With r²SCAN, we obtain for V_O–N complex near the a-SiO2/a-InGaZnO4 interface (6.3 angstroms inside the InGaZnO4 (amorphous) from interface 2) (remark: one site in one model; the glass itself may hold the carrier; includes a wider rearrangement of the stack; an unsure charge correction; its depth differs with its charge; the same calculation in HSE06 missed its lab check) a trap energy E_T − E_V for the +5/+4 transition, with respect to the a-InGaZnO4 valence band of 0.66 eV and a trap energy E_T − E_V for the +4/+3 transition, with respect to the a-InGaZnO4 valence band of 0.81 eV.